[r²SCAN+rVV10] bare TiN(100), tricarbonyl(cycloheptatriene)molybdenum adsorbed on a full inhibitor layer of bis(dimethylamino)dimethylsilane (bound by SiMe2(NMe2)2 → SiC4H12N* + C2H6N*; 1.1 per nm²), less one molecule per cell,, 1.78 nm² cell: nearest-neighbour distance from the molecule's O to surface Ti = 2.14 Å, Mo height of the precursor above the pristine layer's top heavy atom = 0.5 Å, net charge of the adsorbed molecule by Bader charge analysis = -1.48 e